K<sub>3</sub>NaSe<sub>8</sub>Sn<sub>3</sub> (P4/nbm) by r2SCAN+D3 → V/N 30.0 Å³/atom